Calculated properties

Calculations on grain-boundary diffusion of F in the bcc Mo Σ13 (510)[001] symmetric tilt boundary with r²SCAN (remark: this method missed its lab check) yield a relative energy of substitutional F, referenced to the most stable F state there of 0.04 eV and an interstitial fluorine energy relative to the most stable fluorine state there of 0.00 eV.
Calculations on F diffusion along the Σ7 (21-30)[0001] symmetric tilt grain boundary in hcp Ru with r²SCAN (remark: this method missed its lab check) yield a relative energy of substitutional F, referenced to the most stable F state there of 0.00 eV, a ΔE(F_Ru–V_Ru) vs. the lowest-energy F configuration there of 0.46 eV and an interstitial fluorine energy relative to the most stable fluorine state there of 0.07 eV.